Simulation summary

ωB97M-V//ωB97X-D3(BJ) predicts that gaseous HfO2 (name: hafnium dioxide) has an adiabatic ionization energy of 9.00 eV.

rev-vdW-DF2//r2SCAN+rVV10 gives the reaction Mg (adatom) + Ga (top layer) → Mg (top layer) + Ga (adatom) (an adatom's exchange into the top layer) on clean GaN(11-20) (1.14 nm² cell) (remark: not checked against measurements) an activation barrier of 0.66 eV and a reverse barrier of 1.45 eV.

r2SCAN+rVV10 gives a Cl atom (bonded to 3 Ru of the surface) of reacted TiCl4 (split into Cl3Ti (on O and Ru) and Cl (on Ru)) on Ru(0001) with a quarter monolayer of atomic oxygen adsorbed at hcp hollows in a (2×2) arrangement (coverage = 0.99/nm2) (remark: other products may be lower) a shortest bond length Cl-Ru (to the surface) of 2.48 Å, a longest bond length Cl-Ru (to the surface) of 2.49 Å and a height above the adsorbate-free surface's top heavy atom of 0.7 Å.

LAK on r2SCAN geometries predicts that an O atom (neighbours Zn at 2.05 Å (which has 4 O), In at 2.30 Å (5 O), In at 2.33 Å (5 O); H at 0.972 Å; 0.97 Å from the defect) at an O vacancy holding two H (charge +1; as one H on metal and a hydroxyl; the missing O was bonded to 2 In and 1 Ga; nearest metals Ga at 1.9 Å, In at 2.4 Å, In at 2.5 Å, Zn at 3.2 Å and Zn at 3.7 Å) in In-Ga-Zn oxide (amorphous, 5:1:6 metal atomic ratio) (remark: not checked against measurements; a learned potential made the glass; this form is never the stable one in HSE06) has an isotropic ¹⁷O hyperfine coupling of -37.2 MHz, a principal ¹⁷O hyperfine value (smallest in size) of -27.9 MHz, a principal ¹⁷O hyperfine value (middle in size) of -28.4 MHz and a principal ¹⁷O hyperfine value (largest in size) of -55.3 MHz.

one-shot HSE06 on r2SCAN+rVV10 orbitals and geometries gives a free-standing (001) film of 6 cation layers cut from β (C2/m) Ga2O3 (indexed on a 12.2 × 3.0 × 5.8 Å cell, 2×1 cell, with 1 NH3 taken up on each face per 37 Å² cell) (remark: not checked against measurements; sensitive to the arrangement of H; the k-mesh can miss a band edge) an ionisation energy (mean of both faces) of 7.12 eV, an electron affinity (mean of both faces) of 3.22 eV and a computed band gap (counting any surface states) of 3.90 eV.

optB88-vdW//r2SCAN+rVV10 predicts that the reaction O-H* + Mo(C6H6)2 → O-Mo(C6H6)(C6H6·H)* on amorphous SiO2 with a methylated surface, used as a model of SiOCH, having 2.8 Si-CH3 and 1.4 OH per square nanometer (surface cell area 1.45 nm²) (remark: r2SCAN+rVV10 missed its lab check on barriers; a lower path may exist; one patch of a glass that a learned potential made; the slab may have a lower form) has an activation barrier (from the adsorbed state) of 1.36 eV.

rev-vdW-DF2//r2SCAN+rVV10 predicts that the reaction 1/2 Br2(g) → Br(surface) on copper (111) surface, bare before adsorption, with 4.6 × 10¹⁴ Br atoms/cm² adsorbed (0.66 nm² supercell) (remark: r2SCAN+rVV10 missed its lab check) has a mean reaction energy (from zero up to this coverage) of -1.84 eV and a mean reaction energy (from 1.5 per nm² up to this coverage) of -1.87 eV.

r2SCAN-D4/SMD//B3LYP-D4 predicts that scission of the Si–N bond in a corner SiF-NH moiety of the Si4(NH)6 cage, a molecular model of silicon nitride with H substituents at the remaining corners, by HF in an aqueous medium (3 additional explicit water molecules, 1 M etchant, associative mechanism) (remark: this method missed its lab check; the change with temperature is unreliable; ωB97M-V's Si-N barriers are far below those from measured etch rates) has a log10 of the Eyring rate per bond in s⁻¹ (80 °C, 1 mol/L of etchant) of 7.0.

r2SCAN-D4//ωB97X-D3(BJ) gives the gas-phase ion-pair formation e⁻ + FeCp(OH) → FeCp⁺ + OH⁻ + e⁻ (remark: not checked against measurements) a thermochemical threshold energy at 0 K of 9.51 eV.

BEEF-vdW on rescaled rev-vdW-DF2 geometries gives substitutional Ti on one Al site 1.1 Å below the Al-terminated Al3Ta(110) surface (remark: the same calculation in rev-vdW-DF2 missed its lab check on pure metals) a substitution energy (Ti taken from solid Ti, Al returned to solid Al) of 0.34 eV and a segregation energy (from the like site 4.0 Å deep, negative if this site is favored) of 0.04 eV.

r2SCAN-D4//ωB97X-D3(BJ) predicts that the gas-phase dissociative ionization e⁻ + GaCl2(dmp) → GaCl(dmp) + Cl⁺ + 2 e⁻ (dmp: 3-dimethylaminopropyl) (remark: not checked against measurements) has a thermochemical threshold energy at 0 K of 17.63 eV.

ωB97M-V/C-PCM//B3LYP-D4 with no outer waters and a literature proton hydration energy gives [RuO2(OH)(H2O)2]⁺(aq) = [RuO(OH)4](aq) + H⁺(aq) (remark: the same calculation in ωB97M-V/SMD missed its lab check; a closed shell was kept, though an open one is lower) a pKa at 25 °C of -17.3.

harmonic transition-state theory on r2SCAN+rVV10//rev-vdW-DF2 gives the dissociation step Mo(NH2)Cl3(ad) → MoCl3(ad) + NH2(ad) on β-Mo2N(001) with mixed Mo/N termination (remark: the same calculation in rev-vdW-DF2 missed its lab check on barriers; may include the slab's own magnetism) a log10 of the forward rate constant in s⁻¹ (200 °C) of -1.2, a log10 of the forward rate constant in s⁻¹ (300 °C) of 1.3 and a log10 of the forward rate constant in s⁻¹ (400 °C) of 3.0.

B2GP-PLYP-D3(BJ)//ωB97X-D3(BJ) gives the gas-phase dissociative ionization e⁻ + BF3(NCMe) → BF3 + MeCN⁺ + 2 e⁻ (NCMe: acetonitrile) (remark: not checked against measurements) a thermochemical threshold energy at 0 K of 12.36 eV.

rev-vdW-DF2 gives Ag in place of one Co atom 4.3 Å below the Co/Si-terminated CoSi(100) surface a height of Ag above the clean surface's top atoms of -4.32 Å, a displacement of Ag from the lattice site of 0.03 Å, a distance from Ag to the nearest Si of 2.47 Å, a distance from Ag to the nearest Co of 2.69 Å, a Bader charge of Ag of -0.47 e and a largest displacement of a host atom of 0.21 Å.

HSE06 on r2SCAN geometries predicts that an O atom (bonded to 2 Ga and 1 Zn; 3.58 Å from the defect) at interstitial H (charge -1; as a hydroxyl; nearest metals Zn at 2.7 Å, In at 2.7 Å, Ga at 3.0 Å, Ga at 3.1 Å and In at 3.2 Å) in low-density non-crystalline InGaZnO4 (mass density 5.24 g/cm³) (remark: such values missed their lab check; a learned potential made the glass; metals trap two of the electrons, and in HSE06 such forms are almost never as stable as charge +1; includes a lasting rearrangement of the glass) has a quadrupole coupling C_Q of ¹⁷O of 4.77 MHz.